Q: What does DFT-r2SCAN give for a Ga atom (with a share of the trapped electrons; neighbours O at 1.88, 1.91, 2.04 and 2.12 Å; nearest metal In at 2.75 Å; 2.75 Å from the defect) at interstitial H (charge -1; as a hydroxyl; nearest metals Zn at 2.4 Å, Zn at 2.4 Å, Zn at 2.4 Å, Ga at 2.6 Å and In at 2.7 Å) in non-crystalline In–Ga–Zn oxide with [In]:[Ga]:[Zn] = 5:1:6 (remark: a learned potential made the glass; it may ionize in a larger cell; metals trap two of the electrons, and in HSE06 such forms are almost never as stable as charge +1; includes a lasting rearrangement of the glass)?
A: The gain of s electrons in the atom's sphere (relative to the same atom without the defect) is 0.09.

Q: What does DFT-r2SCAN give for a Ga atom (with a share of the trapped electrons; neighbours O at 1.85, 1.95 and 1.98 Å; nearest metal In at 2.66 Å; 2.41 Å from the defect) at interstitial H (charge -1; as a hydroxyl; nearest metals Zn at 2.4 Å, Ga at 2.4 Å, In at 2.6 Å, In at 2.8 Å and Zn at 3.0 Å) in non-crystalline In–Ga–Zn oxide with [In]:[Ga]:[Zn] = 2:1:3 (remark: a learned potential made the glass; metals trap two of the electrons, and in HSE06 such forms are almost never as stable as charge +1)?
A: The gain of s electrons in the atom's sphere (relative to the same atom without the defect) is 0.13.

Task: estimate the DFT-r2SCAN result for a Ga atom (with a share of the trapped electrons; neighbours O at 1.88, 1.91, 2.03 and 2.16 Å; nearest metal Ga at 2.44 Å; 1.58 Å from the defect) at an O vacancy (charge 0; the missing O was bonded to 1 In and 2 Ga; nearest metals Ga at 1.6 Å, Ga at 1.8 Å, In at 2.5 Å, Ga at 3.0 Å and Zn at 3.2 Å) in amorphous In-Ga-Zn oxide (In:Ga:Zn = 1:3:2) (remark: a learned potential made the glass).
Answer: gain of s electrons in the atom's sphere (relative to the same atom without the defect) 0.08

Task: estimate the DFT-r2SCAN result for an In atom (with a share of the trapped electrons; neighbours O at 2.11, 2.11, 2.21, 2.45 and 2.50 Å; nearest metal Ga at 3.05 Å; 3.49 Å from the defect) at interstitial H (charge -1; as a hydroxyl; nearest metals Ga at 2.5 Å, In at 2.7 Å, In at 2.9 Å, In at 2.9 Å and In at 3.0 Å) in non-crystalline In–Ga–Zn oxide with [In]:[Ga]:[Zn] = 3:2:1 (remark: a learned potential made the glass; it may ionize in a larger cell; metals trap two of the electrons, and in HSE06 such forms are almost never as stable as charge +1; includes a lasting rearrangement of the glass).
Answer: gain of s electrons in the atom's sphere (relative to the same atom without the defect) 0.08